{"formula": "reaction Rh(EtCp)(chd)* + O* → Rh(chd)* + cyclo[C(CH2CH3)(O)CHCHCHCH]* on Rh(211)", "case": "chd: 1,3-cyclohexadiene", "xc": "RPBE//rev-vdW-DF2", "remark": "this method puts whole depositions too far uphill", "ΔE_rxn (species adsorbed separately) [eV]": -0.86}
{"formula": "Si(100)-(2×1), with one F on each dimer atom", "case": "etch step (*Ge)(*Si)SiF2 + F2(g) → (*Si)SiF3 + *GeF (F2 breaking the Si-Ge back bond; once the site has reacted with 1 F2; Ge in place of one of the site's Si neighbours), 1.18 nm² cell", "xc": "rev-vdW-DF2//r2SCAN+rVV10", "remark": "not checked against measurements; a ligand bridges two atoms, which the equation doesn't show", "E(product) − E(separated reactants) [eV]": -6.56}
{"formula": "the reaction Ta((CH3)3CN)(N(CH3)2)2(NH2)* + H* → Ta((CH3)3CN)(N(CH3)2)(NH2)* + HN(CH3)2* on N-terminated ε-TaN(10-11)", "xc": "rev-vdW-DF2", "remark": "this method puts whole depositions too far uphill", "ΔE_rxn (species adsorbed separately) [eV]": -0.44}
{"formula": "MoOCl* decomposition to MoCl* + O* over Mo/N-terminated β-Mo2N(001)", "xc": "r2SCAN+rVV10//rev-vdW-DF2", "remark": "this method puts whole depositions too far uphill", "ΔE_rxn (species adsorbed separately) [eV]": 1.38}